r2SCAN gives an N dangling-bond site backed by two Si with F added, close to the Si3N4/polar-GaN interfaces (Si3N4/GaN interface #2 (N-polar, (000-1)), 2.5 Å on the amorphous Si3N4 side) (remark: one site in one model; a lower structure may be missing; the passivant doesn't stay bonded at the defect; the defect moves or rebonds away from this site; the same calculation in HSE06 missed its lab check) an E(+1/0) − EV, with EV of GaN of 1.76 eV.

LAK on r2SCAN geometries gives a Ga atom (bonded to 4 O; 3.72 Å from the defect) at interstitial H (charge -1; as a hydroxyl; nearest metals Ga at 2.3 Å, Ga at 2.3 Å, Ga at 2.7 Å, In at 2.8 Å and In at 2.9 Å) in amorphous In-Ga-Zn oxide (In:Ga:Zn = 2:3:1) (remark: such values missed their lab check; a learned potential made the glass; metals trap two of the electrons, and in HSE06 such forms are almost never as stable as charge +1) a quadrupole interaction constant C_Q of the ⁷¹Ga nucleus of 19.2 MHz.